{"compound": "Mo5Cr3N8", "space_group": "P3m1, trigonal", "system": "point defect S_N (site 7 of 8), doped with 4.17% sulfur", "method": "DFT (PBEsol)", "electronic density of states near the Fermi level (within about 0.4 eV) [states/eV per atom]": 0.555}
{"compound": "Cs2TiClBr5", "space_group": "I4mm, tetragonal", "method": "PET-OMat-S+D3(BJ) (machine-learned potential)", "bulk elastic modulus [GPa]": 12}
{"compound": "V2W5", "system": "(001)-oriented film, parent-cubic {310} orientation, thickness of about 14 Å, with replacement of the outermost tungsten by tantalum", "method": "DFT (PBEsol)", "workfunction [eV]": 3.81}
{"compound": "CaMgP", "space_group": "I4/mmm", "system": "Pb substituting for Mg, 1 in 10", "method": "MACE-MPA-0 (machine-learned potential)", "substitutional energy [eV]": 0.62}